DFT results

HSE06@PBE predicts that 2H-SiC (+1.5% (0001) biaxial strain) has a computed smallest direct gap of 4.858 eV. Experiment gives unstrained SiC (cubic, F-43m) a smallest direct gap of 6.0 eV (300 K).
DFT-LDA gives YP₆ (Pm-3m, #221) a volume of 24 Å³ per atom.
PET-MAD-S 1.6 (machine-learned potential) gives CaSnN₂ (R-3m, #166) a lowest optical phonon at the zone centre (negative if imaginary) of 106.0 cm⁻¹.
optB88-vdW predicts that ordered K₀.₂₅Li₀.₇₅F (Pm-3m, #221) has a volume of 12 Å³ per atom.